Calculated properties

A complex of a substitutional aluminum impurity and a substitutional oxygen impurity in cubic diamond (C) (q = 0, point group Cs) was studied in HSE06 at r2SCAN's lattice, where its mean O–C distance (defect O to 2 C neighbours) equals 1.448 Å.